- a-InGaZnO4 (cooling rate 270 K/ps), O atom (bonded to 1 In, 1 Ga and 1 Zn; 3.76 Å from the defect) at an O vacancy (charge +2; the missing O was bonded to 1 In and 2 Zn; nearest metals Zn at 2.6 Å, Zn at 2.7 Å, In at 3.1 Å, Zn at 3.5 Å and Ga at 3.6 Å): DFT-r2SCAN (remark: such values missed their lab check; a learned potential made the glass; includes a lasting rearrangement of the glass) quadrupole coupling C_Q of ¹⁷O 3.82 MHz, field-gradient asymmetry η 0.61
- amorphous In-Ga-Zn oxide (In:Ga:Zn = 10:1:1), O atom (neighbours Zn at 1.99 Å (which has 4 O), In at 2.17 Å (5 O), In at 2.28 Å (6 O), In at 2.38 Å (6 O); 2.6 Å from the defect) at an O vacancy (charge +2; the missing O was bonded to 3 In; nearest metals In at 2.4 Å, In at 2.6 Å, In at 2.9 Å, In at 2.9 Å and Zn at 3.2 Å): LAK on r²SCAN geometries (remark: such values missed their lab check; a learned potential made the glass) quadrupole coupling C_Q of ¹⁷O 2.39 MHz, field-gradient asymmetry η 0.52